Simulation summary

Q: What does r²SCAN+rVV10 give for a surface Hf atom (bonded to 7 O, and to Cl of the adsorbate; 3.3 Å below the adsorbate-free surface's top heavy atom) beside intact adsorbed SiMe2Cl2 on non-crystalline HfO$_{2}$ carrying 6.7 OH per nm² of surface (adsorbed at a surface density of 0.84 × 10¹⁴ per cm²) (remark: one small patch, and a learned potential made the glass; at best metastable, as a reacted form is lower; a bond of the surface opens)?
A: The shortest Hf-O bond distance is 2.05 Å, the largest bond length d(Hf–O) is 2.37 Å and the bond length between surface Hf and adsorbate Cl is 2.97 Å.